Simulation summary

MACE-MPA-0 (machine-learned potential) predicts that VNi7 [P-6m2] (on the lattice of HfNi7) has a single-crystal elastic constant C44 of 53.87 GPa, a Poisson's ratio νH in the Hill approximation of 0.286, a longitudinal wave speed cL in a polycrystal of 5.358 km s⁻¹, a S-wave velocity of the polycrystalline material of 2.933 km s⁻¹ and a θD from elastic constants of 426.1 K. DFT-LDA gives TaWZr2S8 [P3m1] a DOS within ~0.4 eV of EF of 0.367 states/eV per atom. HSE predicts that Re2MoSe4Te2 [P3m1] (remark: doubtful: it includes the strain energy of another functional's geometry) has a formation enthalpy of -0.19 eV per atom. GGA-PBEsol gives LuAgO2 [P63/mmc] (+3.38% shear strain between [0001] and [1-100]) a conduction-band effective mass of 0.50 mₑ. HSE predicts that Co3Ge2S2 [R-3m] has a maximum atom-resolved spin moment of 0.461 μ_B. TPSS gives Sn2GePb [P-6m2] a DOS within ~0.2 eV of EF of 0.172 states/eV per atom. rVV10 predicts that TaMnSe5 [P21/m] (+1.5% uniaxial strain along [010], other dimensions held) (remark: not the ground state) has a total magnetic moment per atom of 0.52 μB/atom. r2SCAN+D4 predicts that InSH [Pm] (+2% uniaxial strain along [001], other dimensions held) has a reciprocal of the direction-averaged inverse hole effective mass of 2.625 mₑ. r2SCAN+D3(BJ) gives Hf4ZrS8Te2 [C2/m] (at 2 GPa) a DOS within ~0.4 eV of EF of 0.157 states/eV per atom. HSE03 gives C10H8I2N2Pt [C2/c] (at 6 GPa) a calculated minimum direct band gap of 1.939 eV. GGA-PBEsol gives Nb3GeO6 [P6322] a mean atomic volume of 13.0 Å³ per atom. HSE gives chalcopyrite AgAlTe2 (at 3 GPa) a relative change in volume ΔV/V0 of -5.581 %.